DFT results

According to HSE06+D3(BJ), a neutral vacant Sb site (site 2 of 2) in BiScSb2Te6 (space group Cm, #8) (30-atom supercell, elemental reference states) (remark: doubtful: it includes the strain energy of another functional's geometry) has a formation enthalpy of 2.4 eV.
At the PET-OMat-S (machine-learned potential) level, a neutral P vacancy (site 3 of 3) in In6P5As (space group Pmm2) (24-atom cell, from the pure elements) shows a formation enthalpy of 2.1 eV.
At the vdW-DF2 level, neutral H at an interstitial site in GaInBP3 (space group Cm, #8) (36-atom supercell, elemental reference states) (remark: doubtful: it includes the strain energy of another functional's geometry) shows a formation enthalpy of 0.8 eV.
At the OFR2 level, a neutral La vacancy (site 1 of 3) in La7Ir3 (space group P63mc) (40-atom cell, Ir-rich) (remark: doubtful: it includes the strain energy of another functional's geometry) shows a formation enthalpy of 1.8 eV.
At the r2SCAN+D3(BJ) level, a neutral vacant In site (site 2 of 4) in Ga3In4P2As5 (space group R3m, #160) (42-atom supercell, elemental reference states) (remark: doubtful: it includes the strain energy of another functional's geometry) shows a formation enthalpy of 3.6 eV.
At the DFT-LDA level, a neutral vacant Ce site in Al3Ni2Ce (space group P6/mmm, #191) (36-atom supercell, elemental reference states) (remark: doubtful: it includes the strain energy of another functional's geometry) shows a formation enthalpy of 4.8 eV.
According to SG4, a neutral vacant Cd site (site 2 of 3) in Cd6S5Se (space group C2, #5) (36-atom supercell, elemental reference states) (remark: doubtful: it includes the strain energy of another functional's geometry) has a formation enthalpy of 4.0 eV.
At the HSE level, neutral Cu at an interstitial site in Zn2HgCdTe4 (space group Amm2, #38) (32-atom supercell, elemental reference states) (remark: doubtful: it includes the strain energy of another functional's geometry) shows a formation enthalpy of 1.9 eV.